Calculated properties

[transition-state theory on PBEsol with r2SCAN+rVV10's prefactor] single hydrogen atom on the (100) face of silver (remark: the same calculation in r2SCAN+rVV10 missed its lab check on barriers): jump rate per path along the easiest diffusion direction at 25 °C = 4.9e+09 s⁻¹, jump rate per path along the easiest diffusion direction at 100 °C = 1.8e+10 s⁻¹
[a mean-field microkinetic model on rev-vdW-DF2 (worse than guessing on published processes)] thermal ALD of W on W(110) using WCl5 and SiH4, doses: 10 Pa for 2 s then 100 Pa for 10 s, with 5 s purges (remark: this model missed its lab check; some by-products' volatility is assumed; rests on which adsorbates are assumed to crowd each other; the precursor may go on decomposing, so the real window may end far lower; the film may be impure; by-products leave only because the model's crowding weakens their binding; the window has gaps; near this end, the outcome rests on a by-product's vapour pressure, which is very unsure): lower limit of the ALD temperature window (scanned from 50 to 400 °C) = 175 °C
[HSE06] monoclinic Ga2O3, lithium–silicon complex (Li_Ga–Si_Ga), charge 0, spin 1/2, on the Ga site with 4 O at a mean 1.84 Å and the Ga site with 4 O at a mean 1.84 Å, about C1 symmetry, nucleus: O with 2 Ga at 1.89 to 2.01 Å and 1 Li at 1.99 Å, with the most spin: ¹⁷O A-tensor eigenvalue of smallest magnitude = 67.9 MHz, intermediate-magnitude principal value of the ¹⁷O hyperfine tensor = 70.4 MHz, principal component of A(¹⁷O) with the largest absolute value = -313 MHz, core correction A1c to the ¹⁷O Fermi-contact hyperfine coupling = 109 MHz
[r²SCAN] amorphous 2:1:1 indium-gallium-zinc oxide, In atom (with a share of the trapped electrons; neighbours O at 2.06, 2.16 and 2.19 Å; nearest metal Ga at 2.66 Å; 1.88 Å from the defect) at an O vacancy holding one H (charge -1; as H on metal; the missing O was bonded to 1 In, 1 Ga and 1 Zn; nearest metals Ga at 1.5 Å, In at 1.9 Å, Zn at 2.4 Å, Ga at 3.4 Å and Ga at 3.6 Å) (remark: a learned potential made the glass; it may ionize in a larger cell; metals trap two of the electrons, and in HSE06 such forms are almost never as stable as charge +1): s-electron gain inside the atomic sphere vs. the same atom with no defect = 0.13